DFT results

| compound | case | method | remark | cross section at the 1st of 5 maxima in the O K-edge NEXAFS spectrum [Mb] | O K-edge XANES peak height (absolute cross section, 2nd of 5 peaks) [Mb] | oxygen K-edge X-ray absorption cross section at peak 3 of 5 [Mb] | O K-edge XAS peak cross-section (peak 4 of 5) [Mb] | O K-edge XAS peak cross-section (peak 5 of 5) [Mb] |
|---|---|---|---|---|---|---|---|---|
| InGaZnO4 (amorphous, low density, 4.75 g/cm³) | O atom (neighbours Ga at 1.84 Å (which has 4 O), Zn at 1.94 Å (4 O), In at 2.14 Å (5 O)), non-defective cell, melt-quench realization 1, spectrum broadened by 1 eV, photon energies calibrated using the experimental ZnO peak | r2SCAN with half a core hole | not checked against measurements; a learned potential made the glass | 0.96 | 1.09 | 0.84 | 0.50 | 0.60 |